Calculated properties

Within r2SCAN+rVV10, orthorhombic RuB₂ (100) on orthorhombic Ag₂BaSnS₄ (010) is found to have a shortest distance across the interface of 1.83 Å and an interface dipole barrier of 0.21 eV.
Within r2SCAN, the interface between Zr₃Au and 4H-SiC (0001̄) is found to have an interfacial energy of 1.03 J m⁻².
Within r2SCAN+rVV10, tetragonal MoO₂ (001) on orthorhombic Cs₂P₃ (001) is found to have a shortest distance across the interface of 2.94 Å and an interface dipole barrier of 2.95 eV.
Within r2SCAN+rVV10, a film of Al₃Sc (111) on TaN-terminated ε-TaN-type TaN (112̄1) is found to have an interface spacing of 2.11 Å.
Experiment gives the interface of ZnS with GaP a valence band offset of 0.83 eV (GaP's edge is the higher). Within r2SCAN+rVV10 with HSE06 band edges, F-43m ZnS(110) on F-43m GaP(110) is found to have a valence-band offset (ZnS minus GaP) of -1.09 eV and a conduction-band offset (ZnS minus GaP) of 0.10 eV.
cubic ZnTe (110) on top of cubic InAs (110) was studied in r2SCAN+rVV10, where its valence-band offset (ZnTe minus InAs) equals -0.01 eV.
Pm-3n V3Sb(110) on F-43m CdSe(110) was studied in r2SCAN+rVV10 with HSE06 band edges (remark: this method failed a lab check: a barrier's change between two metals on one substrate), where its ΦBn equals -0.24 eV and its ΦBp equals 1.63 eV.
Within r2SCAN+rVV10, orthorhombic LaYO₃ (100) on cubic NiO (100) is found to have a work of separation of 1.22 J m⁻², a shortest distance across the interface of 1.99 Å and an interface dipole barrier of -0.36 eV.
Within r2SCAN+rVV10, a film of Fe (110) on AlF₃ (011̄2) is found to have an interface spacing of 1.82 Å.
cubic K₂Pt (110) on top of tetragonal InGaAs₂ (100) [zincblende (110)] was studied in r2SCAN+rVV10 with HSE06 band edges, where its valence-band offset (K₂Pt minus InGaAs₂) equals -0.99 eV and its conduction-band offset (K₂Pt minus InGaAs₂) equals 0.28 eV.
Within HSE06 with spin–orbit coupling, an Al₀.₈₁₂₅In₀.₁₈₇₅N/Ga₀.₈₇₅In₀.₁₂₅N heterostructure, coherently strained to (0001)-oriented GaN is found to have a conduction-band offset (Ga0.875In0.125N minus Al0.8125In0.1875N) of -0.662 eV, a calculated band gap Eg of Al0.8125In0.1875N of 3.668 eV and a calculated band gap Eg of Ga0.875In0.125N of 2.746 eV.
cubic InAs (100) on top of tetragonal SnO (001) was studied in r2SCAN+rVV10 with HSE06 band edges, where its valence-band offset (InAs minus SnO) equals 0.07 eV and its conduction-band offset (InAs minus SnO) equals 0.12 eV.